Calculated properties

Crystal	Case	Theory	Remark	Core-level Zn 2p binding-energy shift (relative to its element's mean in the defect-free film) [eV]
low-density a-InGaZnO4 (ρ = 5.53 g/cm³)	Zn atom (neighbours O at 1.92, 1.96, 1.96 and 2.03 Å; nearest metal In at 2.91 Å), defect-free quenched configuration #2	r²SCAN ΔSCF	not checked against measurements; a learned potential made the glass	-0.01